Simulation summary

* tetragonal Ra2YCr3O8 (radium yttrium chromium oxide) (P4/mmm): r2SCAN+U real part ε1 of the complex permittivity for 633 nm light 5.6, ε2 at 633 nm 0.93
* rhombohedral Y4C2Se (R-3m): r2SCAN+rVV10 real part ε1 of the complex permittivity for 633 nm light 7.6, ε2 at 633 nm 7.3
* monoclinic Ca2Ag2Si (calcium silver silicide) (C2/c): r²SCAN real part ε1 of the complex permittivity for 633 nm light -6.1, ε2 at 633 nm 19
* La3Ru8B6 (Fmmm): r²SCAN real part ε1 of the complex permittivity for 633 nm light 1.0, ε2 at 633 nm 13
* Au5Sn (R32): r²SCAN real part ε1 of the complex permittivity for 633 nm light -17, ε2 at 633 nm 14
* monoclinic PtIr2Te6 (platinum iridium telluride) (C2/m): r2SCAN+rVV10 real part ε1 of the complex permittivity for 633 nm light 11, ε2 at 633 nm 19
* tetragonal Y2CoInC (yttrium cobalt indium carbide) (P4/mmm): r²SCAN real part ε1 of the complex permittivity for 633 nm light 0.86, ε2 at 633 nm 19
* orthorhombic PdPtP (palladium platinum phosphide) (Pnma): r²SCAN real part ε1 of the complex permittivity for 633 nm light -3.8, ε2 at 633 nm 22